Formula & Space group & Functional & Result & experiment \\
\hline
Ti6N7 & Cm & revTPSS & D_calc 4.92 g/cm3; N(E_F) 0.27 per eV per atom & - \\
Ca15HgO16 & Im-3m & r2SCAN & D_calc 3.98 g/cm3; energy relative to competing phases 16 meV/atom; cohesive energy E_c 5.45 eV/atom & - \\
Y6Pt7Ag & R-3 & MS2 & D_calc 11.72 g/cm3; N(E_F) 0.56 per eV per atom & - \\
NaSc2Te4 & R-3m & r2SCAN+rVV10 & D_calc 5.04 g/cm3; cohesive energy E_c 4.04 eV/atom; N(E_F) 0.363 per eV per atom & - \\
CaTh(PO4)2 & I-4m2 & r2SCAN & D_calc 5.00 g/cm3; energy relative to competing phases -56 meV/atom; cohesive energy E_c 6.35 eV/atom & CaTh(PO4)2 (brabantite (monazite type), P21/c): density 5.2 g/cm³ (natural mineral with minor rare earths, U and Si) \\
Pd30Zn4As & Pmmm & r2SCAN & D_calc 11.27 g/cm3; energy relative to competing phases 5 meV/atom; cohesive energy E_c 3.97 eV/atom; N(E_F) 1.01 per eV per atom & - \\
Li3In7P8 & I-4m2 & r2SCAN+rVV10 & D_calc 4.34 g/cm3; energy relative to competing phases 53 meV/atom; cohesive energy E_c 3.29 eV/atom & - \\
Zn4Ta2O9 & P-3c1 & r2SCAN+rVV10 & D_calc 7.83 g/cm3; energy relative to competing phases 24 meV/atom; cohesive energy E_c 5.58 eV/atom & - \\
Zn2NiFe3O8 & C2/m & r2SCAN+U & D_calc 5.45 g/cm3; energy relative to competing phases 18 meV/atom & - \\
orthorhombic SrHfO3 & Pnma & r2SCAN & D_calc 7.64 g/cm3; energy relative to competing phases -49 meV/atom; cohesive energy E_c 6.99 eV/atom & density 7.6 g/cm³ (orthorhombic perovskite) \\
TcO(PO4) & P4/n & r2SCAN & D_calc 4.06 g/cm3; energy relative to competing phases 88 meV/atom; cohesive energy E_c 5.27 eV/atom & - \\
VCoPo & F-43m & r2SCAN & D_calc 9.26 g/cm3; energy relative to competing phases 462 meV/atom; cohesive energy E_c 3.60 eV/atom; N(E_F) 0.87 per eV per atom & - \\
Mg3Zn16AlO(OH)20F19 & P1 & r2SCAN & D_calc 4.38 g/cm3; energy relative to competing phases 19 meV/atom; cohesive energy E_c 3.90 eV/atom & - \\
KVN2 & Cmce & r2SCAN+rVV10 & D_calc 2.93 g/cm3; energy relative to competing phases 30 meV/atom; cohesive energy E_c 4.82 eV/atom & - \\
Ni14RuZn5N4 & P4/m & r2SCAN & D_calc 8.52 g/cm3; energy relative to competing phases 33 meV/atom; cohesive energy E_c 4.22 eV/atom; N(E_F) 0.54 per eV per atom & - \\
Y2NiSb2 & I-42d & r2SCAN+rVV10 & D_calc 6.50 g/cm3; energy relative to competing phases 14 meV/atom; cohesive energy E_c 4.97 eV/atom; N(E_F) 0.16 per eV per atom & - \\